[HSE06 hybrid DFT] θ-Al₂O₃, complex formed by N replacing O and a H interstitial defect, charge +1, spin 1/2, on the O site with 3 Al at a mean 1.79 Å, about C1 symmetry, nucleus: Al with 5 O at 1.87 to 2.03 Å and 1 N at 1.91 Å, 1.91 Å from the atom with the most spin (remark: this charge is never the stable one): ²⁷Al quadrupolar coupling constant = -6.69 MHz, η_EFG = 0.71, N↑ − N↓ in the atom's Voronoi cell = -0.002 electrons, Ns↑ − Ns↓ in the atom's PAW sphere = -0.003 electrons, net p-electron spin within the atom's projector augmented-wave sphere = -0.004 electrons, integrated d spin density inside the atomic PAW sphere = 0.001 electrons
[DD-PBE0 on HSE06 geometries] AlN, Pd replacing Al, charge -1, spin 1, about Cs symmetry, nucleus: Al with 4 N at 1.89 to 1.91 Å, 4.94 Å from the atom with the most spin: ²⁷Al quadrupolar coupling constant = 1.41 MHz, N↑ − N↓ in the atom's Voronoi cell = 0.005 electrons